Computed values

crystal & space group & case & functional & remark & result \\
\hline
PdCuSn$_4$ & P4/mmm & - & vdW-DF3-opt1 & - & density of states within about 0.2 eV of the Fermi level 0.364 states/eV per atom \\
LiAg$_2$TaSe$_4$ & I$\bar{4}$ & -4.5% uniaxial strain along [100] & PET-OMat-S+D3(BJ) (machine-learned potential) & - & volume 25 Å³/atom \\
CoNi$_7$Si$_2$Ge$_2$ & Pm & - & GGA-PBEsol & - & volume 11 Å³/atom \\
ZnSnAsP & I2$_1$2$_1$2$_1$ & +3.6% uniaxial strain along [100], other dimensions held & evGW@r2SCAN & - & calculated smallest direct gap 0.895 eV \\
AgNi$_2$IO$_6$ & R3 & +2% biaxial strain in the (0001) plane & GAM & not the ground state & largest spin moment on one atom 1.547 μB \\
Na3VTe4 & P-43m & - & r2SCAN+SOC & - & volume 54 Å³/atom \\
tin selenide (SnSe) & - & two-dimensional (2D) nanosheet, +3% biaxial strain in its plane & r²SCAN & doubtful: it relaxed to a cell whose proportions differ from the given one's by over 8% & mean in-plane stress, positive in tension 1.094 N/m \\
C$_2$H$_7$N$_3$Se$_2$ & P$\bar{1}$ & - & r2SCAN+D3(BJ) & - & density 2.633 g/cm³; mean distance to the nearest neighbour 1.219 Å; lattice constant a 4.695 Å; lattice constant b 7.207 Å; lattice constant c 8.922 Å; mean distance from the Se site to its first shell of neighbours 1.912 Å \\